When the reaction CF3C2H4SH → C3H4F3S* + H* (by S-H scission) on amorphous HfO2 with 6.7 OH per nm² (1.19 nm² cell) is calculated with r2SCAN+rVV10 (remark: one patch of a glass that a learned potential made), the Bader net atomic charge of the reacting Hf at the saddle point is 2.70 e, the Bader net atomic charge of the reacting O at the saddle point is -1.22 e, the Bader net atomic charge of the reacting S at the saddle point is -0.47 e and the Bader net atomic charge of the reacting H at the saddle point is 0.46 e.
When the reaction Hf(NMe2)4 → Hf(NMe2)3* + NMe2* (Hf(NMe2)4 = tetrakis(dimethylamido)hafnium) at a full inhibitor layer of acetylacetone (enol) (bound by Hacac → C5H7O2* + ½ H2; 2.7 per nm²), less one molecule per cell, on bare Cu(111) (1.48 nm² cell) is calculated with r2SCAN+rVV10 (remark: the inhibitors move aside, over an unknown barrier), the Bader net atomic charge of the reacting Hf at the saddle point is 2.28 e and the Bader net atomic charge of the reacting N at the saddle point is -1.14 e.